wurtzite GaN (space group P6_3mc), Fe in an interstitial position, charge +3, spin 5/2, about C3v symmetry, nucleus: Ga with 4 N at 1.93 to 2.02 Å, 4.21 Å from the atom with the most spin, mean of 3 alike | DFT-HSE06 (remark: the isotropic part lacks core polarization) | ⁶⁹Ga principal hyperfine coupling constant (smallest in magnitude): -0.04 MHz | ⁶⁹Ga principal hyperfine coupling constant (second largest in magnitude): 0.12 MHz | principal value of A(⁶⁹Ga) with the greatest magnitude: 2.25 MHz